formula & space group & system & theory & energy relative to the unstrained structure [meV/atom] & direction-averaged in-plane stress σ$_{ip}$ (positive for tension) [GPa] \\
\hline
FeCo$_2$Ni$_2$ & R3m & (0001) biaxial strain, ε = -0.75% & MACE-MPA-0 (machine-learned potential) & 1.593 & -3.110 \\
scheelite-type BaWO4 & I41/a & +2% biaxial strain in the (100) plane & DFT-r2SCAN & 2.780 & 1.480 \\